First-principles data

Crystal  Case  Theory  Remark  Average back-bond ICOHP to Si before surface modification (bonds that stay intact, surface Si that receives 1 added I) [eV]  Average back-bond ICOHP to Si after surface modification (unbroken bonds, surface Si with 1 added I) [eV]
Si(100)-(2×1):H (one H on each dimer atom) with 5.1 H per nm² replaced by I  surface area of 1.18 nm² per cell  r2SCAN+rVV10  from a provisional projection  -5.35  -5.26